[PET-MAD-S 1.6 (machine-learned potential)] TiSiGe (Fdd2): energy relative to the composition-weighted average of TiSi₂ and TiGe₂ in their Fddd forms = 24.07 meV per atom
[vdW-DF2] ordered TiSi₁.₅Ge₀.₅ (C2) (remark: doubtful: it includes the strain energy of another functional's geometry): energy relative to the composition-weighted average of TiSi₂ and TiGe₂ in their Fddd forms = 26.61 meV per atom